At the HSE06 + spin-orbit coupling level, free holes in CdGa4P4S (R3m, No. 160) shows a thermoelectric power (TEP) at 900 K with doping of 1e+18 per cubic centimetre of 642 μV K⁻¹, a thermoelectric power (TEP) at 900 K with doping of 1e+19 per cubic centimetre of 444 μV K⁻¹, a thermoelectric power (TEP) at 900 K with doping of 1e+20 per cubic centimetre of 253 μV K⁻¹ and a thermoelectric power (TEP) at 900 K with doping of 1e+21 per cubic centimetre of 109 μV K⁻¹.
At the r2SCAN level, PbCuP2O7 (P2_1/c, No. 14) (at 300 K) shows a lattice thermal conductivity (k_L) of 1.3 W/m-K, a κ_lat without phonon-isotope scattering of 1.3 W/m-K, a κ_L at 100 nm grain size of 1.1 W/m-K, a lattice thermal diffusivity α_L of 0.59 mm²/s, an isochoric heat capacity per unit volume of 2.20 MJ/(m³ K) and a heat-capacity-weighted relative anharmonic linewidth (% of phonon frequency) of 3.0.
At the HSE06 level, Au2O(SeO3)2 (Pba2, No. 32) shows a high-frequency dielectric constant of 4.61, a refractive index (RI) of 2.15, a linear birefringence of 0.476, a sub-bandgap reflectance of 0.133 and an α_e of 20.5 Å³ per formula unit.
At the HSE06 + spin-orbit coupling level, Sr2Mg2As3 (C2/m, No. 12) shows a S_undoped(600 K) of -8 μV K⁻¹ and a S_undoped(900 K) of 34 μV K⁻¹.